Q: What does DFT-HSE06 give for a Si atom (bonded to 4 Si at 2.36 to 2.52 Å; 3.5 Å from the defect's centre; 8.5 Å into the Si from the interface) at a Si vacancy (charge 0; 6.7 Å into the Si from the interface) in a stack of SiO2 on Si(110) (remark: one small model of the interface)?
A: The intrinsic-atomic-orbital (IAO) charge of Si (ground state) is 0.00 e.